At the rev-vdW-DF2 level, hexagonal Ge<sub>2</sub>SiTi<sub>3</sub>W<sub>3</sub> (P-62m) shows a D(E) averaged from about 0.2 eV below to about 0.2 eV above E<sub>F</sub> of 0.815 states/eV per atom. According to LDA, monoclinic Cl<sub>2</sub>GaI (C2/m) has a lowest zone-centre optic mode frequency (negative when imaginary) of 38.32 cm⁻¹. According to PBEsol, tetragonal Fe<sub>4</sub>Ni<sub>5</sub> (I4/mmm) has a D(E) averaged from about 0.2 eV below to about 0.2 eV above E<sub>F</sub> of 1.060 states/eV per atom, a DOS spin polarization near E<sub>F</sub> of -68.08 %, a Hill shear modulus of 75.32 GPa, an E<sub>VRH</sub> of 201.9 GPa, an elastic constant C<sub>11</sub> of 320.0 GPa and an elastic constant C<sub>12</sub> of 127.1 GPa. At the r2SCAN level, trigonal Al<sub>3</sub>GaP<sub>3</sub>Sb (P3m1) (remark: without LO-TO splitting) shows a highest-frequency Γ mode without LO–TO splitting of 453 cm⁻¹. At the PET-OMat-S (machine-learned potential) level, orthorhombic N<sub>4</sub>Ru<sub>3</sub>W (Cmm2) shows an average volume per atom of 11.6 Å3/atom. According to r2SCAN, SnGe4 (Imma) (-1.2% biaxial strain in the (100) plane) has a D(E) averaged from about 0.2 eV below to about 0.2 eV above E<sub>F</sub> of 0.022 states/eV per atom, an energy difference ΔE with respect to the unstrained lattice of 3.093 meV per atom and an average in-plane stress (tensile positive) of -1.699 GPa. At the HSE06 level, Mg2SnGeAs2P2 (C2) (remark: doubtful: it includes the strain energy of another functional's geometry) shows an E<sub>mix</sub> (ref. Mg<sub>2</sub>SnGeP<sub>4</sub> and Mg<sub>2</sub>SnGeAs<sub>4</sub>, both I-4) of 4.363 meV per atom. According to PET-MAD-S 1.6 (machine-learned potential), rhombohedral AcKSe<sub>2</sub> (R-3m) has an average volume per atom of 34.0 Å3/atom. Measurements on Co (P63/mmc) find a saturation moment per atom of 1.72 μB (bulk). At the HSE06 level, alpha-Co (P6<sub>3</sub>/mmc) (remark: doubtful: it relaxed to a cell whose proportions differ from the given one's by over 8%) shows a net spin moment of 2.15 μB per atom. According to BEEF-vdW, WSnS2Se2 (P-3m1) (on the lattice of VSnS2Se2) has a D(E) averaged from about 0.2 eV below to about 0.2 eV above E<sub>F</sub> of 0.280 states/eV per atom. According to r2SCAN, tetragonal Nb<sub>2</sub>RhV (P4/mmm) (+4.5% (001) biaxial strain) has a unit cell dimension a of 3.298 angstrom, a c of 6.061 angstrom, a ρ of 8.557 g cm⁻³, an average nearest-neighbor distance ⟨d<sub>NN</sub>⟩ of 2.773 angstrom, a distance from vanadium to the closest atom in its first coordination shell of 2.765 angstrom and a largest V–ligand distance in the first coordination shell of 2.765 angstrom. At the r2SCAN0 level, orthorhombic In<sub>3</sub>NbO<sub>4</sub> (Imm2) shows a calculated direct band gap of 3.472 eV.